1. HgZnTe2 [R3m], (11-20) surface, 4.4 Å film: LDA average nearest-neighbor distance ⟨d_NN⟩ 2.589 Å, extent of the slab's atomic coordinates along the surface normal 2.909 Å, smallest interatomic separation 2.532 Å
2. VCrMo2N4 (vanadium chromium molybdenum nitride) [P-3m1, No. 164], (11-20) surface plane, 7.0 Å film: PBE (remark: doubtful) average nearest-neighbor distance ⟨d_NN⟩ 1.998 Å, extent of the slab's atomic coordinates along the surface normal 5.508 Å, smallest interatomic separation 1.879 Å
3. Ta3CN2 [Amm2], (010) surface, 4.6 Å film: PBEsol average nearest-neighbor distance ⟨d_NN⟩ 2.015 Å, extent of the slab's atomic coordinates along the surface normal 3.500 Å, smallest interatomic separation 1.990 Å
4. BiGaO3 (bismuth gallium oxide) [C2/m, No. 12], (001) surface plane, 6.9 Å film: PBE average nearest-neighbor distance ⟨d_NN⟩ 2.054 Å, extent of the slab's atomic coordinates along the surface normal 4.339 Å, smallest interatomic separation 1.969 Å
5. orthorhombic PtSi, (010) surface plane, 9.0 Å film: LDA average nearest-neighbor distance ⟨d_NN⟩ 2.370 Å, extent of the slab's atomic coordinates along the surface normal 7.162 Å, smallest interatomic separation 2.329 Å
6. Fe [Fm-3m, No. 225], (111) surface plane, 5.9 Å film: PBEsol average nearest-neighbor distance ⟨d_NN⟩ 2.391 Å, extent of the slab's atomic coordinates along the surface normal 3.893 Å, smallest interatomic separation 2.391 Å
7. TaSi (tantalum silicide) [P63/mmc, No. 194], (0001) surface plane, 9.8 Å film: LDA average nearest-neighbor distance ⟨d_NN⟩ 2.448 Å, extent of the slab's atomic coordinates along the surface normal 7.948 Å, smallest interatomic separation 2.407 Å
8. In3Ga3Se4Te2 [Cm], sheet, 2 layers: PBE+D3(BJ) average nearest-neighbor distance ⟨d_NN⟩ 2.560 Å, separation of the outermost nuclei along the surface normal 13.88 Å, mean layer spacing 8.338 Å
9. HfNi intermetallic, (010) surface slab, about 15 Å thick, with Ti for the outermost Hf: PBEsol average nearest-neighbor distance ⟨d_NN⟩ 2.551 Å, separation of the outermost nuclei along the surface normal 11.95 Å, distance from a substituted site to the nearest host atom in the film 2.466 Å
10. InAlO3 (indium aluminum oxide) [R3c, No. 161], (11-20) surface plane, 7.8 Å film: PBE average nearest-neighbor distance ⟨d_NN⟩ 1.917 Å, extent of the slab's atomic coordinates along the surface normal 7.094 Å, smallest interatomic separation 1.816 Å
11. schiavinatoite (BNbO4), (110) surface plane, 8.9 Å film: PBE average nearest-neighbor distance ⟨d_NN⟩ 1.577 Å, extent of the slab's atomic coordinates along the surface normal 8.429 Å, smallest interatomic separation 1.463 Å
12. InAlSb2 [P3m1], (11-20) surface, 6.7 Å film: r²SCAN average nearest-neighbor distance ⟨d_NN⟩ 2.706 Å, extent of the slab's atomic coordinates along the surface normal 5.130 Å, smallest interatomic separation 2.644 Å
13. AuGa intermetallic [Pnma, No. 62], (001) surface plane, 12.7 Å film: PBEsol average nearest-neighbor distance ⟨d_NN⟩ 2.604 Å, extent of the slab's atomic coordinates along the surface normal 11.33 Å, smallest interatomic separation 2.569 Å
14. L12 Pd3Au [Pm-3m, No. 221], (111) surface plane, 4.5 Å film: PBEsol average nearest-neighbor distance ⟨d_NN⟩ 2.751 Å, extent of the slab's atomic coordinates along the surface normal 2.405 Å, smallest interatomic separation 2.742 Å
15. δ′-NbN [P63/mmc], (10-10) surface, 10.3 Å film: PBE average nearest-neighbor distance ⟨d_NN⟩ 2.165 Å, extent of the slab's atomic coordinates along the surface normal 9.065 Å, smallest interatomic separation 2.129 Å
16. Y2TeO6 [R-3, No. 148], (10-11) surface plane, 14.7 Å film: PBEsol average nearest-neighbor distance ⟨d_NN⟩ 1.969 Å, extent of the slab's atomic coordinates along the surface normal 13.18 Å, smallest interatomic separation 1.884 Å
17. A-type Y2O3 [P-3m1, No. 164], (0001) surface plane, 5.8 Å film: PBEsol average nearest-neighbor distance ⟨d_NN⟩ 2.265 Å, extent of the slab's atomic coordinates along the surface normal 4.162 Å, smallest interatomic separation 2.195 Å
18. hexagonal ReB2, (10-10) surface plane, 5.0 Å film: PBE average nearest-neighbor distance ⟨d_NN⟩ 1.867 Å, extent of the slab's atomic coordinates along the surface normal 3.056 Å, smallest interatomic separation 1.703 Å
19. PdNiSi2 [P21/m], (001) surface, 5.9 Å film: PBE average nearest-neighbor distance ⟨d_NN⟩ 2.324 Å, extent of the slab's atomic coordinates along the surface normal 4.742 Å, smallest interatomic separation 2.282 Å
20. ZnSiSb2 [P3m1], (11-20) surface, 8.6 Å film: PBE average nearest-neighbor distance ⟨d_NN⟩ 2.577 Å, extent of the slab's atomic coordinates along the surface normal 7.486 Å, smallest interatomic separation 2.490 Å
21. LaPd2Sb2 (lanthanum palladium antimonide) [P4/nmm, No. 129], (100) surface plane, 4.6 Å film: r²SCAN average nearest-neighbor distance ⟨d_NN⟩ 2.737 Å, extent of the slab's atomic coordinates along the surface normal 3.102 Å, smallest interatomic separation 2.686 Å
22. CoCu3 intermetallic [Fm-3m, No. 225], (110) surface plane, 8.1 Å film: PBE average nearest-neighbor distance ⟨d_NN⟩ 2.466 Å, extent of the slab's atomic coordinates along the surface normal 6.369 Å, smallest interatomic separation 2.456 Å
23. NiAl2 intermetallic [Immm, No. 71], (001) surface plane, 8.0 Å film: PBE average nearest-neighbor distance ⟨d_NN⟩ 2.571 Å, extent of the slab's atomic coordinates along the surface normal 6.726 Å, smallest interatomic separation 2.556 Å
24. tetragonal LaC2 [I4/mmm, No. 139], (100) surface plane, 9.7 Å film: PBEsol average nearest-neighbor distance ⟨d_NN⟩ 1.738 Å, extent of the slab's atomic coordinates along the surface normal 7.819 Å, smallest interatomic separation 1.278 Å
25. SnO2, (100) film, about 12 Å thick, with S for the outermost O: PBEsol average nearest-neighbor distance ⟨d_NN⟩ 2.106 Å, separation of the outermost nuclei along the surface normal 12.88 Å, distance from a substituted site to the nearest host atom in the film 2.377 Å
26. CoNiB (cobalt nickel boride) [Fmmm, No. 69], (110) surface plane, 7.1 Å film: PBEsol average nearest-neighbor distance ⟨d_NN⟩ 2.018 Å, extent of the slab's atomic coordinates along the surface normal 6.345 Å, smallest interatomic separation 1.972 Å
27. NbCoPb intermetallic [F-43m, No. 216], (110) surface plane, 8.5 Å film: PBEsol average nearest-neighbor distance ⟨d_NN⟩ 2.443 Å, extent of the slab's atomic coordinates along the surface normal 7.031 Å, smallest interatomic separation 2.319 Å
28. InGaAlAs3 (indium gallium aluminum arsenide) [Imm2, No. 44], (010) surface plane, 10.4 Å film: PBE average nearest-neighbor distance ⟨d_NN⟩ 2.513 Å, extent of the slab's atomic coordinates along the surface normal 8.993 Å, smallest interatomic separation 2.441 Å
29. SrAu2 intermetallic [P6/mmm, No. 191], (11-20) surface plane, 7.2 Å film: PBE average nearest-neighbor distance ⟨d_NN⟩ 2.931 Å, extent of the slab's atomic coordinates along the surface normal 4.761 Å, smallest interatomic separation 2.758 Å
30. In2Ga2AlP5 [Cm], (010) surface, 4.0 Å film: PBEsol average nearest-neighbor distance ⟨d_NN⟩ 2.334 Å, extent of the slab's atomic coordinates along the surface normal 2.716 Å, smallest interatomic separation 2.282 Å
31. FeB-type TiSi [Pnma, No. 62], (001) surface plane, 5.0 Å film: PBEsol average nearest-neighbor distance ⟨d_NN⟩ 2.459 Å, extent of the slab's atomic coordinates along the surface normal 4.319 Å, smallest interatomic separation 2.377 Å
32. ordered Cd0.5Zn0.5Se [R3m, No. 160], (11-20) surface plane, 8.4 Å film: PBE average nearest-neighbor distance ⟨d_NN⟩ 2.489 Å, extent of the slab's atomic coordinates along the surface normal 7.009 Å, smallest interatomic separation 2.420 Å